Simulation summary

According to r2SCAN shifted to the HSE06 gap, ordered In1.5Ga0.5O3 (space group R-3, No. 148) has a long-wavelength limit of the optical refractive index n_∞ of 1.97, a high-frequency dielectric constant of 3.88, a real part of the complex refractive index at 589 nm of 2.02, a Δn (long-wavelength limit) of 0.019, a double refraction for 589 nm light of 0.020 and a reciprocal dispersive power of 25. According to r2SCAN+rVV10 shifted to the HSE06 gap, K3Tb3ThSe8 (space group R-3m, No. 166) has a long-wavelength limit of the optical refractive index n_∞ of 2.29, a high-frequency dielectric constant of 5.24, a real part of the complex refractive index at 589 nm of 2.45, a Δn (long-wavelength limit) of 0.168, a double refraction for 589 nm light of 0.231 and a reciprocal dispersive power of 10. According to r2SCAN+rVV10 shifted to the HSE06 gap, KBaHgBi (space group F-43m, No. 216) has a long-wavelength limit of the optical refractive index n_∞ of 4.02, a high-frequency dielectric constant of 16.2, a real part of the complex refractive index at 589 nm of 3.75, an E_onset (direct absorption, α = 1/μm) of 1.34 eV, a computed E_onset − E_g of 0.29 eV and an E_onset (direct absorption, α = 10/μm) of 1.34 eV. According to r2SCAN shifted to the HSE06 gap, GeTe2O6 (space group C2/c) has a long-wavelength limit of the optical refractive index n_∞ of 1.73, a high-frequency dielectric constant of 2.98, a real part of the complex refractive index at 589 nm of 1.76, a Δn (long-wavelength limit) of 0.151, a double refraction for 589 nm light of 0.165 and a reciprocal dispersive power of 28. According to r2SCAN shifted to the HSE06 gap, Hf(SeO3)2 (space group P2_1/c, No. 14) has a long-wavelength limit of the optical refractive index n_∞ of 1.84, a high-frequency dielectric constant of 3.37, a real part of the complex refractive index at 589 nm of 1.87, a Δn (long-wavelength limit) of 0.143, a double refraction for 589 nm light of 0.153 and a reciprocal dispersive power of 38. At the r2SCAN+rVV10 shifted to the HSE06 gap level, BaAs2Te4 (space group Fdd2) shows a long-wavelength limit of the optical refractive index n_∞ of 3.58, a high-frequency dielectric constant of 12.8, a real part of the complex refractive index at 589 nm of 4.27, a Δn (long-wavelength limit) of 0.371, a double refraction for 589 nm light of 1.472 and an E_onset (direct absorption, α = 1/μm) of 1.15 eV. At the r2SCAN shifted to the HSE06 gap + SOC level, Sr4PbO5 (space group I4, No. 79) shows a long-wavelength limit of the optical refractive index n_∞ of 2.08, a high-frequency dielectric constant of 4.34, a real part of the complex refractive index at 589 nm of 2.18, a Δn (long-wavelength limit) of 0.020, a double refraction for 589 nm light of 0.045 and a reciprocal dispersive power of 14. At the r2SCAN+rVV10 shifted to the HSE06 gap level, C4H4ClCuN2S (space group P-1, No. 2) shows a long-wavelength limit of the optical refractive index n_∞ of 2.07, a high-frequency dielectric constant of 4.29, a real part of the complex refractive index at 589 nm of 2.44, a Δn (long-wavelength limit) of 0.351, a double refraction for 589 nm light of 0.589 and an E_onset (direct absorption, α = 1/μm) of 2.16 eV.